Simulation summary

Compound, Symmetry, System, Functional, Result, experimental value
monoclinic CrTi2O5, C2/m, -, r²SCAN+U, density 4.14 g/cm³; energy above competing phases 44 meV/atom; states at Fermi level 0.16 per eV per atom, -
tetragonal ZrCrP, P4/nmm, -, DFT (r2SCAN), density 6.26 g/cm³; energy above competing phases 33 meV/atom; cohesive energy 5.19 eV/atom; states at Fermi level 0.37 per eV per atom, -
rhombohedral LuZnGaO4, R3m, -, DFT (r2SCAN), density 7.42 g/cm³; energy above competing phases 40 meV/atom; cohesive energy 5.44 eV/atom, -
trigonal SrEuSiO4, P-3m1, -, r²SCAN+rVV10, density 5.43 g/cm³; cohesive energy 6.15 eV/atom, -
orthorhombic YFeO3, Pnma, -, r²SCAN+U, density 5.67 g/cm³, "density 5.667 g/cm³ (perovskite, from unit-cell volume)"
orthorhombic CsTlBaTe3, Cmcm, -, DFT (r2SCAN), density 5.15 g/cm³; energy above competing phases 35 meV/atom; cohesive energy 3.08 eV/atom, -
tetragonal Mn2Co2N, P4/mmm, -, DFT (r2SCAN), density 7.06 g/cm³; cohesive energy 4.30 eV/atom; states at Fermi level 0.493 per eV per atom, -
BaSrMo2O6, P4/mmm, -, DFT (r2SCAN), density 6.55 g/cm³; energy above competing phases -1 meV/atom; cohesive energy 5.85 eV/atom; states at Fermi level 0.30 per eV per atom, -
Pb2(SO4)F2, C2/c, -, DFT (r2SCAN), density 6.98 g/cm³; energy above competing phases -5 meV/atom; cohesive energy 4.33 eV/atom, "density 6.96 g/cm³ (grandreefite, single crystal, calculated from X-ray cell)"
tetragonal YAuTe2, P-421m, -, r²SCAN+rVV10, density 7.94 g/cm³; energy above competing phases 60 meV/atom; cohesive energy 4.30 eV/atom, -
hexagonal Na3CeCl7, P63mc, without spin polarization, r²SCAN+rVV10, density 2.81 g/cm³; cohesive energy 3.71 eV/atom, -
monoclinic K2Mn3F12, C2/m, -, r²SCAN+U, density 2.74 g/cm³; energy above competing phases 36 meV/atom, -